First-principles data

At the r2SCAN level, TaMn (Pm-3m) shows an unscreened free-electron (Drude) plasma energy of 4.55 eV, an energy of the lowest-lying plasmon of 22.43 eV, a solar absorptance at zero transmittance of 44 %, a daylight transmittance of a 10 nm film of 10 % and a mean interband ε″ (800–2500 nm) of 9.8.
At the r2SCAN level, Y2MgZn7 (P-4m2) shows an unscreened free-electron (Drude) plasma energy of 6.02 eV, a smallest principal value of unscreened ħω_p of 5.25 eV, an energy of the lowest-lying plasmon of 12.82 eV, a LSPR quality factor −ε′/ε″ (λ = 633 nm) of 0.54, a solar absorptance at zero transmittance of 31 % and a daylight transmittance of a 10 nm film of 37 %.
According to r2SCAN, Sr2PdAu (P21/m) has an unscreened free-electron (Drude) plasma energy of 3.87 eV, a smallest principal value of unscreened ħω_p of 2.99 eV, an energy of the lowest-lying plasmon of 6.41 eV, a LSPR quality factor −ε′/ε″ (λ = 633 nm) of 0.24, a solar absorptance at zero transmittance of 49 % and a daylight transmittance of a 10 nm film of 39 %.
According to r2SCAN, MgAg6Zn5 (Immm) has an unscreened free-electron (Drude) plasma energy of 8.38 eV, a smallest principal value of unscreened ħω_p of 8.05 eV, a LSPR quality factor −ε′/ε″ (λ = 633 nm) of 2.8, a solar absorptance at zero transmittance of 18 %, a daylight transmittance of a 10 nm film of 41 % and a hyperbolic window width of 0.00 eV.
According to r2SCAN, ZrNbSb (Pnma) has an unscreened free-electron (Drude) plasma energy of 2.95 eV, a smallest principal value of unscreened ħω_p of 2.63 eV, an energy of the lowest-lying plasmon of 18.26 eV, a solar absorptance at zero transmittance of 45 %, a daylight transmittance of a 10 nm film of 23 % and a hyperbolic window width of 0.00 eV.
At the r2SCAN level, La2RuPd (P4/mmm) shows an unscreened free-electron (Drude) plasma energy of 3.29 eV, a smallest principal value of unscreened ħω_p of 3.22 eV, an energy of the lowest-lying plasmon of 11.06 eV, a solar absorptance at zero transmittance of 41 %, a daylight transmittance of a 10 nm film of 20 % and a hyperbolic window width of 0.00 eV.
At the r2SCAN level, BaRu2Ga2C (P4/mmm) shows an unscreened free-electron (Drude) plasma energy of 3.31 eV, a smallest principal value of unscreened ħω_p of 3.25 eV, an energy of the lowest-lying plasmon of 12.53 eV, a solar absorptance at zero transmittance of 50 %, a daylight transmittance of a 10 nm film of 31 % and a hyperbolic window width of 0.00 eV.
According to r2SCAN, Au8Sb (I4/mmm) has an unscreened free-electron (Drude) plasma energy of 5.99 eV, a smallest principal value of unscreened ħω_p of 5.69 eV, a LSPR quality factor −ε′/ε″ (λ = 633 nm) of 1.3, a solar absorptance at zero transmittance of 26 %, a daylight transmittance of a 10 nm film of 32 % and a hyperbolic window width of 0.00 eV.